Simulation summary

An isolated sheet of MnSb2F12 (space group P-1) (1-layer) was studied in LDA, where its total magnetic moment per atom equals 0.33 μ_B/atom.
Within PBE, a (11-20) slab of PdAu (approximately 7 Å thick, {110} in cubic notation, with silver replacing the outermost palladium) is found to have a density of states within about 0.2 eV of the Fermi energy of 0.387 states/eV per atom.
Within vdW-DF, CoNi2 (space group P-3m1) is found to have a density of states within about 0.2 eV of the Fermi energy of 1.173 states/eV per atom, an average band velocity magnitude at EF of 3.117 10⁵ m/s, a spin polarization near EF of -73.98 % and a maximum local spin moment of 1.654 μ_B.
Within PBEsol, a neutral N-site vacancy (V_N) in rock-salt indium mononitride (space group Fm-3m) (supercell of 32 atoms) is found to have an average outward breathing displacement of the defect's nearest neighbours of 0.018 Å and a maximum displacement of a host atom from its unrelaxed position of 0.018 Å.
Within PBEsol, Mn substituting for Bi in a sheet of BiSbTe3 (1 in 4) is found to have a total spin magnetic moment of the cell of 4 μ_B and a maximum local spin moment of 3.506 μ_B.
An O atom occupying a N lattice site (O_N) (next to 3 Al and 1 Sc) in ordered Sc0.5Al0.5N (space group P3m1) (on 1 of 18 sublattice sites) was studied in PBE, where its length of lattice vector a equals 3.329 Å, its lattice parameter c equals 5.269 Å, its ⟨dNN⟩ (dopant site, 4-fold coordination) equals 2.104 Å and its relative variation of the volume per atom equals 0.506 %.
A (110) slab of columbium carbide (space group F-43m) (film thickness 8.6 Å) was studied in PBE, where its surface energy σ equals 1.94 J/m². As measured, NbC (Fm-3m) has a mean surface energy of 2.35 J/m².
ZrTiO4 (space group C2/m) was studied in PBEsol, where its length of lattice vector a equals 10.87 Å, its b equals 3.911 Å, its lattice parameter c equals 7.715 Å, its ρ_calc equals 4.394 g/cm^3, its average nearest-neighbour interatomic distance equals 1.952 Å and its β (conventional cell) equals 110.6 deg. As measured, ZrTiO4 (orthorhombic, Pbcn) has a density of 5.15 g/cm³ (theoretical density from unit cell).
An O atom occupying a C lattice site (O_C) (site 2 of 3) in Ti8C5 (space group R-3m) (on 1 of 20 sublattice sites) was studied in PBEsol, where its density of states within about 0.4 eV of the Fermi energy equals 0.475 states/eV per atom.
Within PBE, a (100) slab of WHfO4 (space group Pmn21) (film thickness 6.1 Å) is found to have a surface energy σ of 0.88 J/m².
Within PET-OMat-S (machine-learned potential), TaNbC (space group P3m1) is found to have a bulk elastic modulus of 220 GPa.
ordered Si2.5Ge0.5N4 (space group Pm) was studied in r2SCAN+rVV10, where its calculated maximum bandgap in the neighbourhood of the Fermi energy equals 4.397 eV and its calculated gap between the highest occupied and lowest unoccupied levels equals 4.397 eV.
A neutral Co-site vacancy (V_Co) in CoCuSn2 (space group P-3m1) (36 atoms per supercell, pure elements as reference) was studied in PBEsol, where its defect formation energy equals 0.36 eV.
Within r²SCAN, a (11-20) slab of CdZnSeTe (space group R3m) (film thickness 4.3 Å) is found to have an average nearest-neighbour interatomic distance of 2.485 Å, a vertical distance between the film's topmost and bottommost nuclei of 2.635 Å and a shortest interatomic contact of 2.393 Å.
An In atom occupying a Sn lattice site (In_Sn) (site 1 of 2) in LiSbSn2O6 (space group R3) (on 1 of 6 sublattice sites) was studied in PET-OMat-S (machine-learned potential), where its substitution energy equals 0.12 eV.
Within LDA, elemental manganese (space group Fm-3m) (remark: doubtful) is found to have a density of states within about 0.4 eV of the Fermi energy of 1.416 states/eV per atom, a Voigt–Reuss–Hill shear modulus of 145.4 GPa, an E_VRH of 380.8 GPa, a second-order elastic constant C11 of 459.8 GPa, a second-order elastic constant C12 of 268.7 GPa and a second-order elastic constant C44 of 192.7 GPa. Experiment gives Mn (I-43m) a shear modulus of 77 GPa. Experiment gives Mn (α, I-43m) a Young's modulus of 198 GPa (298 K).